First-principles data

compound, space group, system, theory, remark, E_f [eV]
Ge2Si3C3, Pm, "neutral Ge vacancy (site 1 of 2), 32-atom cell, from the pure elements", r²SCAN, -, -0.42
Al3BN2P2, "P3m1, no. 156", "neutral H interstitial, supercell size: 32 atoms, reference: pure elements", GGA-PBEsol, -, 0.34
ordered Ga2.5Al0.5N2As, "Cm, no. 8", "neutral Ga vacancy defect (site 5 of 5), supercell size: 36 atoms, reference: pure elements", MACE-MPA-0 (machine-learned potential), -, 2.40
AgSbTe2, "P-3m1, no. 164", "neutral Ag vacancy defect (site 1 of 2), supercell size: 36 atoms, reference: pure elements", LDA, doubtful: it includes the strain energy of another functional's geometry, 0.39
Bi2La3Te, "P-3m1, no. 164", "neutral Te vacancy defect, supercell size: 24 atoms, reference: pure elements", r2SCAN+SOC, doubtful: it includes the strain energy of another functional's geometry, 4.66
CGe5Si2, "Cmm2, no. 35", "neutral Ge vacancy defect (site 3 of 3), supercell size: 32 atoms, reference: pure elements", HSE06, doubtful: it includes the strain energy of another functional's geometry, 2.16
HfK2Se4Sn, "P2/m, no. 10", "neutral Sn vacancy defect, supercell size: 32 atoms, reference: pure elements", SCAN, doubtful: it includes the strain energy of another functional's geometry, 1.15
Sr2GeO4, I4/mmm, "neutral Ge interstitial, 35-atom cell, from the pure elements", PET-OMat-S (machine-learned potential), -, 5.28
ordered In0.875Ga0.125Se0.75S0.25, "Pm, no. 6", "neutral In vacancy defect (site 4 of 7), supercell size: 32 atoms, reference: pure elements", HSE06+D3(BJ), doubtful: it includes the strain energy of another functional's geometry, 3.08
GeSi11, C222, "neutral Li interstitial, 24-atom cell, Ge-rich", vdW-DF-cx, doubtful: it includes the strain energy of another functional's geometry, 0.24
Mg5In4Ga, P4/mmm, "neutral Ga vacancy, 40-atom cell, from the pure elements", GGA-PBEsol, doubtful, 0.78
Ag3NaS2, "Fd-3m, no. 227", "neutral S vacancy defect, supercell size: 24 atoms, reference: pure elements", PET-MAD-S 1.6+D3(BJ) (machine-learned potential), -, 2.41
PdSi2Zr2, "Immm, no. 71", "neutral Pd vacancy defect, supercell size: 35 atoms, reference: pure elements", HSE06, doubtful: it includes the strain energy of another functional's geometry, 2.98
Ba2S2Se2Ta, "I4/mmm, no. 139", "neutral Se vacancy defect, supercell size: 35 atoms, reference: pure elements", HSE06, doubtful: it includes the strain energy of another functional's geometry, 3.32
PbRb2Te2, "Ibam, no. 72", "neutral Te vacancy defect, supercell size: 30 atoms, reference: pure elements", HSE06, doubtful: it includes the strain energy of another functional's geometry, 2.26
BaSi2-type Ge2Sr, -, "neutral Ar interstitial, 24-atom cell, Ge-rich growth conditions", PET-OMat-S (machine-learned potential), doubtful, 2.34